DFT results

Task: estimate the HSE result for orthorhombic BAl₃N₂As₂ (space group Cmm2).
Answer: calculated band gap 0.00 eV

Task: estimate the r²SCAN result for hexagonal Co₄PdNi (space group P-6m2).
Answer: bulk modulus K 212 GPa